bixbyite Y$_{2}$O$_{3}$ by DD-RSH-CAM with spin-orbit coupling => computed excess of the least direct gap over the band gap by DD-RSH-CAM 0.03 eV
MnTiN$_{2}$ (space group #186) by r2SCAN => energy of formation -1.22 eV per atom
Zr$_{2}$TiO$_{6}$ (space group #15) by r2SCAN => bulk modulus 189 GPa
Ag2BiGeO5 (space group P4/nmm) by r²SCAN+rVV10 => energy of formation -0.89 eV per atom
Ge$_{3}$Te$_{2}$Se (space group #164) by G₀W₀@HSE06 with spin-orbit coupling => inversion energy by G0W0 (negative if inverted) 0.28 eV, margin of the class by G0W0 0.28 eV, lasting inversion energy by G0W0 0.28 eV
Zn$_{2}$GaO$_{3}$(NO$_{3}$) (space group #189) by r²SCAN+rVV10 => volume 15.0 Å³ per atom
Mg3TiO5 (space group P3) by r2SCAN => net moment 0.00 μB per atom
chalcopyrite CuAlSe$_{2}$ (space group #122) by r2SCAN => net moment 0.00 μB per atom